At the rev-vdW-DF2 level, AlHBr2 on Mo(110) (remark: some starts fell apart, so it may be short-lived) shows a shortest Al-Mo distance (adsorbate Al, surface Mo) of 2.58 Å, a shortest Br-Mo distance (adsorbate Br, surface Mo) of 2.88 Å, a shortest H-Mo distance (adsorbate H, surface Mo) of 1.84 Å, a r_max(Al–Br), adsorbate-internal bonds of 2.40 Å and an aluminum–hydrogen bond length in the adsorbate of 1.77 Å.